We ran DFT-LDA on cubic zinc-blende AlN with 4.17% of the cations substituted by B (unstressed, disorder represented by a single Al46B2N48 quasirandom cell) (remark: not checked against measurements) and found that its ΔE vs. wurtzite (B4) is 43.4 meV per formula unit. When (Zn, Ta)-codoped GaN in the rocksalt structure (8.33% and 4.17% of cation sites, respectively) (unstressed, disorder represented by a single Ga42Zn4Ta2N48 quasirandom cell) is calculated with GGA-PBEsol (remark: the same calculation in r2SCAN+rVV10 missed its lab check), the ΔE vs. wurtzite (B4) is 759.7 meV per formula unit. When layered hexagonal (held flat) ZnO with Mg on 25% of the cation sites, with the dopants filling adjacent basal planes in turn (stress-free, Zn36Mg12O48 cell) is calculated with DFT-LDA (remark: not checked against measurements), the ΔE vs. wurtzite (B4) is 65.5 meV per formula unit. We ran GGA-PBEsol on AlN:Sc (layered hexagonal, planarity enforced, 33.3% of all cation sites, alternate (0001) planes doped) (Al32Sc16N48 supercell, zero stress) (remark: not checked against measurements) and found that its ΔE vs. wurtzite (B4) is 64.3 meV per formula unit.